Formula  Space group  Case  Functional  E_form [eV]
B20 RhSi  P213  neutral Si vacancy, 32-atom cell, Si-rich  PBE  1.8